{"formula": "methylated amorphous SiO2 (a model of SiOCH), with 2.8 Si-CH3 and 1.4 OH per nm²", "case": "trihydrido(trimethylamine)aluminium adsorbed on a full inhibitor layer of (dimethylamino)trimethylsilane (bound by SiMe3(NMe2) + H* → SiC3H9* + C2H7N; 0.7 per nm²), 1.45 nm² cell", "xc": "optB88-vdW//r2SCAN+rVV10", "remark": "not checked against measurements; one patch of a glass that a learned potential made; the slab may have a lower form", "molecular ΔE_ads (negative for binding) [eV]": -0.70}
{"formula": "amorphous InGaZnO₄ surface bearing 6.9 OH groups per nm²", "case": "reaction Hf(MeCp)2Me(OMe) → Hf(MeCp)2(OMe)* + Me* (with one of the surface's OH pulled off it and onto the Hf in the product's settled form, so that the unit has no bond to the surface; Hf(MeCp)2Me(OMe) = methoxo(methyl)bis(methylcyclopentadienyl)hafnium), 1.16 nm² periodic slab model", "xc": "ωB97M-V//r2SCAN+rVV10", "remark": "not checked against measurements; a product has no bond to the surface, and might desorb; one patch of a glass that a learned potential made; the slab has a lower form", "energy of the adsorbed products relative to the separated reactants, with surface annealing [eV]": -2.46}
{"formula": "monoclinic HfO₂(1̄11) hydroxylated to 2.3 OH/nm² at terminal sites and 2.3 OH/nm² at bridging sites", "case": "reaction O-H* + HfCl4 → O-HfCl3* + HCl at a full inhibitor layer of butanethiol (bound by BuSH + OH* → C4H9S* + H2O; 3.8 per nm²), less one molecule per cell,, in-plane cell area 1.31 nm², pressure of the gas 10 Pa", "xc": "transition-state theory on ωB97M-V//r2SCAN+rVV10", "remark": "not checked against measurements; from a constrained structure, not a true saddle; with estimated vibrations", "log10 of the site-normalised net rate (s⁻¹) at 150 °C, parallel reactions not considered": 3.4, "log10 of the site-normalised net rate (s⁻¹) at 250 °C, parallel reactions not considered": 4.1, "log10 of the site-normalised net rate (s⁻¹) at 350 °C, parallel reactions not considered": 4.1}
{"formula": "amorphous MoO₃ with 4.1 OH/nm² (model of the native oxide on Mo)", "case": "MoCl5 adsorbed on a full inhibitor layer of pyridine (bound by pyridine → C5H4N* + H*; 2.0 per nm²), 1.46 nm² periodic slab model", "xc": "r2SCAN+rVV10", "remark": "not checked against measurements; includes a rearrangement of the surface; its electronic state is in doubt; one patch of a glass that a learned potential made", "molecular ΔE_ads (negative for binding) [eV]": -2.05}
{"formula": "clean (0001) surface of ruthenium", "case": "bis(ethylcyclopentadienyl)ruthenium adsorbed on a full inhibitor layer of butyl(dimethylamino)dimethylsilane (bound by SiMe2(nBu)(NMe2) → SiC8H20N* + ½ H2; 1.9 per nm²), 1.57 nm² periodic slab model", "xc": "r2SCAN+rVV10", "remark": "not checked against measurements", "molecular ΔE_ads (negative for binding) [eV]": -0.79}
{"formula": "amorphous Si3N4 with 4.3 NH2 and 4.3 NH per nm², carrying the product of Ru(PhEt)(Et-chd) → Ru(PhEt)* + Et-chd", "case": "reaction Ru(PhEt)* + H2 → RuH(PhEt·H)*, 1.16 nm² cell", "xc": "r2SCAN+rVV10", "remark": "not checked against measurements; its edge-sharing tetrahedra may be unusually reactive; one patch of a glass that a learned potential made; the path runs on past a lower product; the precursor's own reaction is doubtful; the reference surface relaxed to a lower form; the slab has a lower form; the surface rearranged as it relaxed", "reaction energy from the separated reactants to the adsorbed products [eV]": -1.05}
{"formula": "clean (100)-oriented TiN surface", "case": "reaction MoO2Cl2 → MoO2Cl* + Cl* at a full inhibitor layer of hexafluoroacetylacetone (enol) (bound by Hhfac → C5HO2F6* + ½ H2; 2.8 per nm²), in-plane cell area 1.78 nm², pressure of the gas 10 Pa", "xc": "transition-state theory on r2SCAN+rVV10", "remark": "not checked against measurements; from a constrained structure, not a true saddle; its electronic state is in doubt; the top may be a constrained point on the way into the layer; with estimated vibrations", "Arrhenius activation energy of the reaction from the adsorbed state at 400 °C [eV]": 1.02, "log10 of the first-order rate constant for reaction of the adsorbed species, in s⁻¹, at 400 °C": 2.9, "log10 of the reverse rate constant in s⁻¹ at 400 °C": 8.0, "log10(r_fwd / s⁻¹) per site at 400 °C, reverse reaction neglected": -7.4}
{"formula": "clean (110) surface of tungsten", "case": "reaction [C4H12NSi]* + MoCp2H2 → H* + [C4H12NSi]MoH(C5H5)2* (MoCp2H2 = bis(cyclopentadienyl)dihydridomolybdenum) at a full inhibitor layer of bis(dimethylamino)dimethylsilane (bound by SiMe2(NMe2)2 → SiC4H12N* + C2H6N*; 1.3 per nm²), in-plane cell area 1.48 nm², pressure of the gas 10 Pa", "xc": "transition-state theory on optB88-vdW//r2SCAN+rVV10", "remark": "not checked against measurements; from a constrained structure, not a true saddle; other bonds change too; with estimated vibrations", "log10 of the site-normalised net rate (s⁻¹) at 150 °C, parallel reactions not considered": -25.9, "log10 of the site-normalised net rate (s⁻¹) at 250 °C, parallel reactions not considered": -21.1, "log10 of the site-normalised net rate (s⁻¹) at 350 °C, parallel reactions not considered": -17.8}
{"formula": "Si₀.₅Ge₀.₅(100) with OH on the Si end and H on the Ge end of each dimer, placed on alternate sides of the row", "case": "reaction Ru(tmm)(CO)3 → Ru(tmm)(CO)2* + CO (Ru(tmm)(CO)3 = tricarbonyl(trimethylenemethane)ruthenium), 1.22 nm² periodic slab model", "xc": "r2SCAN+rVV10", "remark": "one random arrangement of the alloy", "Ru–O bond length of the newly formed bond in the product [Å]": 2.25}
{"formula": "clean (111) surface of copper", "case": "reaction HfCpCl3 → Hf(C5H5)Cl2* + Cl* (HfCpCl3 = trichloro(cyclopentadienyl)hafnium) at a full inhibitor layer of acetic acid (bound by AcOH → C2H3O2* + ½ H2; 6.7 per nm²), in-plane cell area 1.48 nm², pressure of the gas 10 Pa", "xc": "transition-state theory on r2SCAN+rVV10", "remark": "not checked against measurements; an unconfirmed saddle; the inhibitors move aside, over an unknown barrier; the product can fall back, so it assumes a further step that takes 1 s; with estimated vibrations", "log10 of the site-normalised net rate (s⁻¹) at 150 °C, parallel reactions not considered": -7.8, "log10 of the site-normalised net rate (s⁻¹) at 250 °C, parallel reactions not considered": -6.6, "log10 of the site-normalised net rate (s⁻¹) at 350 °C, parallel reactions not considered": -6.8}
{"formula": "bare Mo(110)", "case": "reaction MoCl5 → MoCl4* + Cl* at a full inhibitor layer of benzenethiol (bound by PhSH → C6H5S* + ½ H2; 2.0 per nm²), less one molecule per cell,, 1.54 nm² cell, gas at 10 Pa", "xc": "transition-state theory on r2SCAN+rVV10", "remark": "not checked against measurements; with estimated vibrations", "log10 of the first-order pre-exponential factor for reaction of the adsorbed species in s⁻¹ at 400 °C": 13.2, "log10 of the first-order rate constant for reaction of the adsorbed species, in s⁻¹, at 400 °C": 12.2}
{"formula": "bare CoSi₂(111) with the surface stacking sequence Si/Co/Si", "case": "reaction Hf(NMe2)4 → C8H23HfN4* + H* (by C-H scission; Hf(NMe2)4 = tetrakis(dimethylamido)hafnium) at a full inhibitor layer of aniline (bound by aniline → C6H6N* + H*; 3.6 per nm²), less one molecule per cell,, 1.10 nm² periodic slab model", "xc": "r2SCAN+rVV10", "remark": "an unconfirmed saddle", "dTS(C–H), reacting atoms [Å]": 1.55, "dTS(H–Si), reacting atoms [Å]": 2.50, "dTS(C–Si), reacting atoms [Å]": 3.08}